First-principles data

We ran hybrid DFT (HSE06) on oxygen-vacancy–hydrogen complex near the interface of an amorphous HfO2 film on amorphous InGa3Zn2O8 (2.0 Å from interface 1 on the amorphous HfO2 side) (remark: one site in one model; includes a wider rearrangement of the stack; a lower structure may be missing; the passivant doesn't stay bonded at the defect; its depth differs with its charge; not checked against measurements) and found that its hydrogen binding energy with respect to interstitial H 3.8 Å into amorphous HfO2 (positive = bound), Fermi level at the valence-band maximum of amorphous InGa3Zn2O8 is -0.31 eV, its Eb(H) referenced to H interstitial 3.8 Å inside a-HfO2, bound > 0, EF = midgap of a-InGa3Zn2O8 is -0.31 eV and its Eb (positive if bound) vs. interstitial H 3.8 Å into amorphous HfO2, EF at the conduction band minimum of amorphous InGa3Zn2O8 is -0.31 eV.